The (010) surface of Ta2O5 [Cmmm] (6.5 Å film) was studied in MACE-MPA-0+D3(BJ) (machine-learned potential), where its surface energy γ equals 0.92 J m⁻².

Within PET-OMat-S (machine-learned potential), the (001) surface of TlI [Fm-3m] (3.6 Å film) is found to have a surface energy γ of 0.09 J m⁻².

Within PBE, monoclinic Ge1 N4 Si2(010) [P2₁/m] (7.4-Å-thick slab) (remark: doubtful: it includes the strain energy of another functional's geometry) is found to have a surface energy γ of 2.44 J m⁻².

Within LAK, alpha-strontium disilicide(001) (4.9-Å-thick slab) (remark: doubtful: it includes the strain energy of another functional's geometry) is found to have a surface energy γ of 0.87 J m⁻².

monoclinic As1 Li1 Se2(110) [C2/m] (16.3-Å-thick slab) was studied in PBEsol, where its surface energy γ equals 0.18 J m⁻².

elemental ruthenium(101̄0) (14.1-Å-thick slab) was studied in MACE-MPA-0 (machine-learned potential), where its surface energy γ equals 2.87 J m⁻².

Measurements on CaO (Fm-3m) find a mean surface energy of 1.37 J/m² (powder, 296 K, surface enthalpy from heat of solution, heat of dissolution). burnt lime(110) (6.8-Å-thick slab) was studied in PET-MAD-S 1.6 (machine-learned potential), where its surface energy γ equals 1.63 J m⁻².

Within PBE, orthorhombic Co1 Si1 Ti1(001) [Pnma] (13.8-Å-thick slab) is found to have a surface energy γ of 2.69 J m⁻².